| Crystal | Symmetry | Functional | Average imaginary part of the interband relative permittivity (800–2500 nm) |
|---|---|---|---|
| Cs2Pb2PaS6 | C2/m | r2SCAN+rVV10 | 1.4 |
| ScNb3In2C2 | P3m1, no. 156 | r2SCAN meta-GGA | 36 |
| V3Ga | Cmcm | r2SCAN meta-GGA | 46 |
| Ca2MgIr2Sn3 | Cm, no. 8 | r2SCAN meta-GGA | 31 |